{"formula": "Y4OsBr4", "sg": "#15", "case": "189Os Mössbauer spectroscopy", "xc": "r2SCAN+rVV10", "nuclear quadrupole coupling constant of osmium [mm/s]": 12.53, "electric field gradient V_zz at Os [×10²¹ V/m²]": 17.6, "electric field gradient asymmetry η at the osmium nucleus": 0.01}
{"formula": "ordered Ba0.5Sr0.5TiO3", "sg": "#107", "case": "O monovacancy (VO), site 4b, x/a = 0, y/b = 0.5, z/c = 0.01", "xc": "DD-RSH-CAM", "remark": "further charges may be stable; By its imaginary polar vibration the perfect crystal would distort at 0 K, and these numbers are for the undistorted form", "E_em (radiative h⁺ capture, initial charge +1) [eV]": 2.85}
{"formula": "ThCr2Si2-type BaRh2As2", "xc": "DFT (r2SCAN)", "elastic compliance sum S11 + S12 at 0 K [1/TPa]": 7.17, "elastic compliance constant s13 at T = 0 K [1/TPa]": -4.00, "elastic compliance constant s33 at T = 0 K [1/TPa]": 14.2}
{"formula": "Tl2TiS4", "sg": "#61", "xc": "r2SCAN+rVV10 shifted to the HSE06 gap", "direct absorption coefficient at 589 nm [per μm]": 4.4}